The (1 0 0) facet of CoRuV₂Ge₂ [Pmn2₁, orthorhombic] (7.6 Å thin film) was studied in r2SCAN, where its surface energy per unit area equals 1.9 J/m^2.
The (1 0 0) facet of ordered CoGe₀.₅Si₀.₅ [P2₁, monoclinic] (4.5 Å thin film) was studied in PBEsol, where its surface energy per unit area equals 1.7 J/m^2.